First-principles data

When Ta on Zr's site next to a vacancy of O in monoclinic ZrO2 (space group P21/c) (charge 0, spin 1/2, on the O site with 4 Zr at a mean 2.21 Å, about C1 symmetry, nucleus: Zr with 6 O at 2.08 to 2.22 Å, 3.34 Å from the atom with the most spin) is calculated with r²SCAN on HSE06 geometries (remark: hardly checked against measurements for such a metal; the isotropic part lacks core polarization; in a test radical the isotropic part was over 25% off the all-electron value), the ⁹¹Zr dipolar hyperfine term T (A∥ = a_iso + 2T) is -3.03 MHz.
When the Al_Zr-Si_Hf complex in HfO4Zr (space group Pc) (polar orthorhombic phase, Hf and Zr in alternate (001) planes, charge 0, spin 1/2, about C1 symmetry, nucleus: Zr with 7 O at 2.03 to 2.33 Å, 3.58 Å from the atom with the most spin) is calculated with DD-PBE0 on HSE06 geometries (remark: a lower, rearranged state exists; the isotropic part lacks core polarization), the ⁹¹Zr dipolar hyperfine term T (A∥ = a_iso + 2T) is -0.24 MHz.